Calculated properties

* orthorhombic NbMoC in Fdd2: r²SCAN absorptive part ε2 of the interband dielectric function averaged from 800 to 2500 nm 38
* orthorhombic Rh₃B in Imm2: r²SCAN net magnetic moment μ 0.21 μB/atom
* tetragonal YIr₂Zn₄ in P4₂/mnm: r²SCAN Fermi-level DOS including spin-orbit effects 0.42 per eV per atom, SOC-corrected cohesive energy 3.68 eV/atom
* orthorhombic Cs₂Li₂HfPo₄ in C222: HSE06 calculated min. direct gap 2.32 eV, calculated Eg (with SOC) 1.91 eV, calculated smallest same-k valence-to-conduction gap with SOC 2.11 eV
* cubic TaFeRu₂ in Fm-3m: r²SCAN real part of the dielectric function at 633 nm 4.4, imaginary relative permittivity (2nk) at 633 nm 26
* tetragonal Ce₂OsRhAs₂O₂ in P-4m2: r²SCAN number of electrons in occupied 5d states per Ce atom 1.4, centroid of the occupied Ce 5d PDOS (EF = 0) -4.67 eV, number of electrons in occupied 4f states per Ce atom 1.1, centroid of the occupied Ce 4f PDOS (EF = 0) -1.03 eV, number of electrons in occupied 5d states per Os atom 7.0, centroid of the occupied Os 5d PDOS (EF = 0) -3.03 eV
* tetragonal Mg₂Ag₉Zn in P4/mmm: r²SCAN width of the photon-energy range with hyperbolic dispersion 0.00 eV, absorptive part ε2 of the interband dielectric function averaged from 800 to 2500 nm 7.6
* orthorhombic CsBaVF₆ in Imma: HSE06 calculated bandgap energy 3.83 eV
* monoclinic BaBiAs in C2/m: r2SCAN+rVV10 L* 69, CIELAB a* (+ red, − green) -2, b* (CIELAB color) 4, CIELAB chroma C* 4
* orthorhombic CrFe₂Ni in Cmm2: r²SCAN mean Cr Bader volume 10.8 Å³, mean Fe Bader volume 11.4 Å³, mean Ni Bader volume 11.6 Å³
* tetragonal La₅RhTe₄ in I4/mmm: r2SCAN+rVV10 mean net atomic charge of La from Bader analysis 1.48 e, mean net atomic charge of Rh from Bader analysis -1.83 e, mean net atomic charge of Te from Bader analysis -1.39 e
* monoclinic Rb₃GeSe₃ in C2/m: r2SCAN+rVV10 V/N 34.0 Å³/atom
* KTlZnCl6 in P312: r2SCAN+rVV10 shortest Zn–Cl bond length 2.46 Å, shortest Tl–Cl bond length 2.60 Å, shortest K–Cl bond length 3.08 Å
* monoclinic Cu₂CdSiSeS₃ in Cm: r²SCAN electron effective mass along a direction 16° from [100] 0.20 m_e, electron effective mass along b 0.20 m_e, electron effective mass me* at 16° from the (001) normal 0.22 m_e
* BaPdSi2 in Pmmn: r²SCAN stiffness matrix element C11 133 GPa, stiffness matrix element C12 73.2 GPa, stiffness matrix element C13 17.0 GPa, stiffness matrix element C22 113 GPa, stiffness matrix element C23 36.3 GPa, stiffness matrix element C33 106 GPa
* alpha-CoI2 in P-3m1: r2SCAN+U+rVV10 average electron effective mass 12.00 m_e